Computed values

Li2AuIn [F-43m] was studied in r2SCAN + spin-orbit coupling + Boltzmann transport (remark: the same calculation in r2SCAN missed its lab check), where its phonon-limited electrical resistivity at 295 K equals 9.39 micro-ohm cm, its phonon-limited electrical resistivity at 373 K equals 12.1 micro-ohm cm and its phonon-limited electrical resistivity at 673 K equals 22.3 micro-ohm cm.
CuO(Me-amd) adsorbed on Cu(111) (Me-amd: N,N'-dimethylacetamidinate) was studied in rev-vdW-DF2, where its Bader net charge Q_ads equals -0.90 e, its adsorption-induced work function change at a coverage of one adsorbate per 0.9 nm² equals -1.12 eV and its highest unscaled harmonic adsorbate frequency ω_max equals 3065 cm^-1.
the reaction CHNH* → HCN* + H* on Mo(111) was studied in RPBE//rev-vdW-DF2 (remark: not checked against measurements), where its ΔE of reaction with adsorbates at infinite separation equals -0.65 eV.
Within r2SCAN+rVV10, CoCp(CO)2 adsorbed on bare bixbyite Y2O3(111) (molecularly adsorbed at 0.52 per nm²) is found to have a sum of the net atomic Bader charges over the adsorbate of -0.30 e and a VL shift upon adsorption of 0.18 eV.
Within r2SCAN with HSE06 band edges, niobium replacing tantalum (NbTa) in B-Ta2O5 [C2/c] (μi = μi(pure element) for every species) (remark: not checked against measurements) is found to have a ΔHf (EF = E_VBM + Eg/2) of 0.72 eV and a defect charge state q (EF at midgap) of 0.00 e.
Within r2SCAN+rVV10, an N dangling bond (backed by two Si) near the interface of Si2N2O on Si(001) (4.6 Å into the amorphous Si2N2O from interface 1, total charge 0, reaction: N• + H2 → N-H + H) (remark: one path at one site in one model; not checked against measurements) is found to have an Ea,rev of 0.44 eV.
Within r2SCAN+rVV10, SiMe3(OMe) adsorbed on Ru(0001), with a full layer of H in fcc hollows (molecularly adsorbed at 0.99 per nm²) is found to have a deformation energy of the substrate of 0.00 eV, an E_def(adsorbate) of 0.01 eV, an interaction energy of adsorbate and substrate frozen in their adsorbed geometries of -0.54 eV and a nonlocal dispersion contribution to the adsorption energy of -0.42 eV.
Within binary-encounter-Bethe (BEB) theory on Hartree-Fock orbitals with an ωB97M-V threshold, gaseous AcOtBu (name: tert-butyl acetate) (remark: not checked against measurements) is found to have a σ_ion (total, electron impact, 10 eV) of 0.00646 Å², a σ_ion (total, electron impact, 12 eV) of 0.190 Å², a σ_ion (total, electron impact, 15 eV) of 1.01 Å², a σ_ion (total, electron impact, 20 eV) of 4.31 Å², a σ_ion (total, electron impact, 30 eV) of 10.0 Å² and a σ_ion (total, electron impact, 50 eV) of 15.3 Å².
gaseous HfMe(NMe2)2⁺ (singlet, cation of: bis(dimethylamido)(methyl)hafnium) was studied in ωB97X-D3(BJ), where its zero-point vibrational energy equals 5.430 eV.
Within transition-state theory on ωB97M-V//r2SCAN+rVV10 (no better than guessing on published processes), the initial uptake of tetrakis(ethylmethylamido)hafnium with no inhibitor on amorphous Si3N4 with NH2 and NH site densities of 4.3 and 4.3 nm⁻², respectively, vs. amorphous SiO2 with an OH site density of 4.1 nm⁻² (gas-phase precursor at a pressure of 10 Pa) (remark: r2SCAN+rVV10 missed its lab check on sticking probabilities; first steps on ideal surfaces, not a film's selectivity; one patch of a glass that a learned potential made; the slab has a lower form; this approach missed its lab check on selectivity; uptake on SiO2 may be too high) is found to have a log10 of the Si3N4/SiO2 uptake rate ratio at 150 °C of -0.1, a log10 of the Si3N4/SiO2 uptake rate ratio at 250 °C of -1.3 and a log10 of the Si3N4/SiO2 uptake rate ratio at 350 °C of -2.5.
Within B3LYP-D4/C-PCM, the Si-N bond-breaking reaction in wet etching of silicon nitride by aqueous HF plus H3O⁺ (cluster model Si(NHSiH3)3-NH2) (with 3 extra water molecules treated explicitly, 1 mol L⁻¹ preassembled etchant, via an associative pathway) (remark: this method missed its lab check; ωB97M-V's Si-N barriers are far below those from measured etch rates) is found to have a G(top) − G(bottom) at 25 °C for the two points that set the ωB97M-V barrier of 32.0 kJ/mol.
Al_Ti in the outermost atomic layer of Ti(0001) was studied in rev-vdW-DF2 (remark: magnetic, but relaxed without spin), where its Al height above the topmost atoms of the clean surface equals 0.22 Å, its Δr(Al) relative to the lattice site equals 0.22 Å, its Al–Ti NN distance equals 2.89 Å, its Al Bader charge equals -0.86 e and its maximum displacement of the host atoms equals 0.08 Å.
Within ωB97X-D3(BJ), gaseous MeC≡CMe (name: 2-butyne) is found to have a sum of Hirshfeld atomic charges within each CH3 group of 0.10 e and a Hirshfeld charge on each C atom that bears no H of -0.10 e.
Within r2SCAN+rVV10, a Hf atom (in Cl3Hf; bonded to 3 Cl, and to 2 Si of the surface) of the adsorbed product of the step HfCl4 → HfCl3* + Cl* on bare (100)-oriented silicon surface with asymmetric dimers in a primitive (2×2) pattern (surface concentration Γ = 0.85 nm⁻²) (remark: the product may have lower forms) is found to have a Hf-Cl bond length (min) of 2.30 Å, a Hf-Cl bond length (max) of 2.38 Å, a shortest Hf–Si_surf bond distance of 2.73 Å, a largest Hf(adsorbate)–Si(surface) bond distance of 2.94 Å and a z − z(top heavy atom of the adsorbate-free surface) of 1.7 Å.
Mo3Si [Pm-3n] (0.2 at.% excess Si) was studied in PBEsol + transition-state theory with r2SCAN vibrations (remark: the same calculation in r2SCAN missed its lab check on diffusion in compounds; a lower path may exist), where its -d ln D/d(1/kBT) at 300 °C, D being the net-transport (not tracer) diffusivity of Mo equals 3.02 eV, its log10 D_Mo (cm²/s) at 100 °C, net transport, not tracer equals -43.6, its log10 D_Mo (cm²/s) at 300 °C, net transport, not tracer equals -29.4 and its log10 D_Mo (cm²/s) at 400 °C, net transport, not tracer equals -25.4.
water attack facilitated by H3PO4(aq) on the SiN_x model cluster Si(NHSiH3)F2-NHSiH3 with rupture of the Si–N bond (associative attack at 1 molar etchant, with 3 more water molecules included explicitly) was studied in r2SCAN-D4/SMD//B3LYP-D4 (remark: this method missed its lab check), where its ΔGRC relative to isolated reactants (T = 25 °C) equals 22.1 kJ/mol, its free energy of the Si–O bond-forming transition state TS1 relative to the isolated reactants at 25 °C equals 29.6 kJ/mol, its ΔG of the first intermediate (adduct) vs. separated reactants at 25 °C equals 19.8 kJ/mol, its G_rel of the 2nd TS (2 H transfers, T = 25 °C, zero at isolated reactants) equals 19.4 kJ/mol, its second-intermediate free energy referenced to the free reactants (adduct, 25 °C) equals -1.7 kJ/mol and its ΔG(separated reactants → H-transfer TS3) at 25 °C equals 26.6 kJ/mol.
Within PBEsol (partly with r2SCAN force constants) + T-matrix and Boltzmann transport, a molybdenum interstitial (Mo_i) in GaAs (1e20 neutral defects per cm³ at 300 K, in the relaxation time approximation) (remark: the same calculation in r2SCAN missed its lab check; from a small supercell, whose images affect the defect strongly; the force constants are rough) is found to have a 50% accumulation frequency of the lattice thermal conductivity of 1.1 THz and a phonon mean free path ℓ at which the normalised accumulated κ is 50% of 330 nm.
Within r2SCAN + spin-orbit coupling + Boltzmann transport with a constant relaxation time, Hf6NiSb2 [P-62m] (structure optimized with r2SCAN) (remark: the same calculation in r2SCAN missed its lab check on Hall coefficients for a constant mean free path; so anisotropic that a polycrystal's value can lie far from the mean) is found to have a normal Hall coefficient at 295 K (low field along a, negative for n-type conduction) of -1.80 ×10⁻¹⁰ m³/C, an ordinary Hall coefficient R0 in the low-field limit (T = 295 K, H ∥ c, negative for electrons) of 54.3 ×10⁻¹⁰ m³/C and an ordinary RH at 295 K (low-field limit, directional average, negative if electron-like) of 16.9 ×10⁻¹⁰ m³/C.
Within DFT (r2SCAN), Li2MgIn [Fm-3m] (remark: not checked against measurements) is found to have a ρλ at constant λ of 11.6 ×10⁻¹⁶ Ω m².
a pair of neutral Be and Ti atoms in vacuum (ΔE = E_pair − ΣE_atom, lowest electronic state identified) was studied in scalar-relativistic CCSD(T) (remark: not checked against measurements), where its interaction potential at an internuclear distance of 0.7 Å equals 90.48 eV, its interaction potential at an internuclear distance of 0.8 Å equals 54.72 eV, its interaction potential at an internuclear distance of 0.9 Å equals 33.01 eV, its interaction potential at an internuclear distance of 1 Å equals 20.28 eV, its interaction potential at an internuclear distance of 1.1 Å equals 12.94 eV and its interaction potential at an internuclear distance of 1.2 Å equals 8.718 eV.
Within DFT (r2SCAN), AlN (wurtzite), Li content 12.5% and P content 12.5% of cation sites (no applied stress, one SQS realization with cell contents Al36Li6P6N48, uniformly poled (one domain)) (remark: not checked against measurements) is found to have a stress-form piezoelectric constant (e33) of 1.44 C m⁻², a stress-form piezoelectric constant (e31) of -0.56 C m⁻², a stress-form piezoelectric constant (e15) of -0.31 C m⁻² and a piezoelectric stress constant e31,f of a clamped thin film of -1.08 C m⁻².
the gas-phase reaction ZnH(NiPr2) → ZnH(NHiPr) + propene was studied in transition-state theory on CCSD(T)//PBE0-D3(BJ) (remark: not checked against measurements), where its common logarithm of the unimolecular rate coefficient in the high-pressure limit (s⁻¹), 200 °C equals -15.8, its common logarithm of the unimolecular rate coefficient in the high-pressure limit (s⁻¹), 300 °C equals -10.7 and its common logarithm of the unimolecular rate coefficient in the high-pressure limit (s⁻¹), 400 °C equals -7.1.
Within HSE06 on r2SCAN geometries, a Zn atom (bonded to 5 O at 1.98 to 2.34 Å) in non-crystalline InGaZnO4 formed by cooling at 270 kelvin per picosecond (defect-free quenched configuration #5) (remark: such values missed their lab check; a learned potential made the glass) is found to have a C_Q(⁶⁷Zn) of -23.4 MHz.
a pair of neutral N and Cl atoms in vacuum (lowest electronic state found, head-on collision, vs. center-of-mass energy) was studied in scalar-relativistic MP2 (remark: not checked against measurements), where its classical turning point at 1000 eV equals 0.3229 Å and its classical turning point at 3000 eV equals 0.1929 Å.
the reaction MoO2Cl2* + SiH3* → MoO2Cl* + SiH3Cl* on the Si-terminated Mo5Si3(110) surface was studied in harmonic transition-state theory on r2SCAN+rVV10//rev-vdW-DF2 (remark: the same calculation in rev-vdW-DF2 missed its lab check on barriers), where its lg(kf/s⁻¹) at 200 °C, site-normalised, unit coverages equals -2.0, its lg(kf/s⁻¹) at 300 °C, site-normalised, unit coverages equals 0.7, its lg(kf/s⁻¹) at 400 °C, site-normalised, unit coverages equals 2.5 and its log10(k_rev/s⁻¹) at 300 °C, per site at unit coverages equals 0.5.
Si in place of Al at the Σ = 5 (310) symmetric tilt grain boundary (tilt axis [001]) in θ-CuAl2 (on the Al site under the strongest compression, 1 solute/0.91 nm²) was studied in DFT (r2SCAN) (remark: not checked against measurements), where its E_seg vs. substitutional solute in bulk CuAl2 (E_seg < 0: segregation favored) equals -0.12 eV.
Within hybrid DFT (HSE06), interstitial hydrogen near the Si(001)/SiO2 interface (model 3) (5.6 Å into the amorphous SiO2 from interface 1, bonded to 1 O at charge +1, bonded to 1 Si at charge -1, Fermi level at the VBM of Si, against H2 molecules) (remark: one site in one model; its depth differs with its charge; not checked against measurements) is found to have a defect formation energy in charge state -1 of 2.81 eV.
Within HSE06 + Boltzmann transport with a constant mean free path, LiLaSn2 [Cmcm] (r2SCAN-relaxed structure, c < a < b) (remark: the same calculation in r2SCAN missed its lab check; so anisotropic that a polycrystal's value can lie far from the mean) is found to have a normal Hall coefficient at 295 K (low field along a, negative for n-type conduction) of -28.9 ×10⁻¹⁰ m³/C, a normal Hall coefficient at 295 K (low field along b, negative for n-type conduction) of 2.21 ×10⁻¹⁰ m³/C, an ordinary Hall coefficient R0 in the low-field limit (T = 295 K, H ∥ c, negative for electrons) of -20.1 ×10⁻¹⁰ m³/C and an ordinary RH at 295 K (low-field limit, directional average, negative if electron-like) of -15.6 ×10⁻¹⁰ m³/C.
Within r2SCAN+rVV10 with PBEsol's Born charges and ε∞, (Ca + Ta)-doped rutile TiO2 (16-f.u. cell, Ti sites substituted with 1 Ca and 2 Ta) (energetically most favorable arrangement found, no external stress, P1 space group, axes of the rutile parent cell with a ≤ b, single-domain fixed-cell response at 0 K) (remark: this method missed its lab check; the rutile cell can't hold a distortion that may lower it; functionals disagree on how polar it is; the cell is polar, so this may be a frozen ferroelectric's response; undoped rutile TiO2 comes out much too soft) is found to have a c-axis relative permittivity between −1 and +1 MV/cm of 284, a field-induced polarization at 1 MV/cm along c (stiffer field polarity) of 18.67 μC/cm², an energy-storage density W at E = 1 MV/cm (E ∥ c, stiffer polarity) of 8.82 J/cm³, a field-induced polarization at 1 MV/cm along c (softer field polarity) of 31.41 μC/cm² and a stored energy density W at E = 1 MV/cm (E ∥ c, softer sense) of 16.95 J/cm³.
Within PBE0-D3(BJ)/SMD//B3LYP-D4 with no outer waters, the solution-phase exchange [TaO(OH)4(H2O)]⁻ + H2O2 ⇄ [Ta(O2)(OH)4(H2O)]⁻ + H2O (solvent: water) (ligand, in any protonation state: peroxide) (remark: not checked against measurements, and ωB97M-V/SMD's mean absolute error on binding constants is 8.1 log units) is found to have a log10(Keq) at T = 25 °C of 5.3.
one H2 molecule on free-standing monolayer 1H-MoS2 with one Mo vacancy was studied in r2SCAN+rVV10 (remark: r2SCAN+rVV10 missed its lab check on the few such cases measured; one such state, which may not be the lowest), where its energy relative to the free gas (dissociated and chemisorbed) equals -1.02 eV.
Within ωB97M-V//ωB97X-D3(BJ), the gas-phase DI channel e⁻ + TeOBr2 → 2e⁻ + TeOBr⁺ + Br (remark: not checked against measurements) is found to have a 0 K thermochemical threshold energy of 11.01 eV.